Calculated properties

[GGA-PBEsol] Sc2CrPd9 (P4/mmm): calculated density = 10.20 g/cc, mean nearest-neighbour (NN) spacing = 2.732 Å, unit cell dimension a = 3.902 Å, c = 11.76 Å, ⟨d⟩ from the Pd site to its 12 NNs = 2.764 Å
[SCAN] ordered Si0.25Ge0.75 (P3m1), (0001) biaxial strain, ε = -1.5%: elastic strain energy = 6.462 meV/atom, average in-plane stress (tensile positive) = -3.189 GPa
[GGA-PBEsol] CuMnO2 (P-1): ΔH_f = -1.25 eV atom⁻¹
[HSE] VRh (P4/mmm): density of states within about 0.2 eV of the Fermi energy = 0.657 states/eV per atom, ⟨v_F⟩ = 7.405 10⁵ m/s